Simulation summary

formula, symmetry, case, method, remark, result
KRhS2, P-3m1, -, PET-OMAD-S (machine-learned potential), -, mean atomic volume 19.7 Å^3/atom
Ce1 Cl1 Te1, No. 129, -, DFT-HSE06, -, mean atomic volume 27.6 Å^3/atom
Ba1 P2 S8 Ti1, No. 147, ε_biax = +3% in the (0001) plane, DFT-r2SCAN, -, unit-cell parameter a 6.144 Å; c-axis length 8.485 Å; D_calc 3.015 g/cm^3; average nearest-neighbour interatomic distance 2.200 Å; minimum distance from Ba to its nearest neighbors 3.466 Å; longest Ba bond length in the first coordination shell 3.556 Å
Cu2SnTe3, Imm2, "+3% biaxial strain in the (010) plane, other dimensions held", DFT-PBEsol, -, DOS within ~0.2 eV of EF 0.189 states/eV per atom; energy relative to the unstrained structure 18.43 meV per atom; average in-plane stress (σxx + σyy)/2 (tensile > 0) 3.258 GPa
O8 Ti1 Zr3, No. 215, ε_biax = +1.6% in the (001) plane, DFT-HSE06, -, computed band-gap energy 5.06 eV
Ag1 Ca2 I6 Li1, No. 146, -, PBEsol+D3(BJ), -, mean atomic volume 32.7 Å^3/atom
Mg1 O2 Sn1, No. 107, -, rVV10, -, mean atomic volume 17.6 Å^3/atom
half-Heusler HfCoBi, F-43m, -, DFT (LDA), without LO-TO splitting, top zone-centre optical mode 227 cm-1